{"compound": "monoclinic NaNiO₂", "method": "r2SCAN+U", "formation energy [eV atom⁻¹]": -1.36}
{"compound": "Cs2TlSc(BO3)2", "space_group": "P21", "method": "r²SCAN", "formation energy [eV atom⁻¹]": -2.48}